Computed values

Task: estimate the DD-PBE0 on HSE06 geometries result for the complex formed by a substitutional vanadium impurity at the Si site and a substitutional Cl impurity at the C site in 4H-SiC (No. 186) (4H polytype, charge 0, spin 1, on the quasi-cubic site of C and the quasi-cubic site of Si, about Cs symmetry, nucleus: V with 4 C at 1.98 to 2.46 Å and 1 Cl at 2.35 Å, part of the defect and with the most spin) (remark: transition-metal guests' couplings missed their lab check; the orbital term is left out, and may be large).
Answer: isotropic hyperfine constant a_iso of vanadium-51 -99.4 MHz and dipolar ⁵¹V hyperfine coupling T (A∥ = a_iso + 2T) 39.9 MHz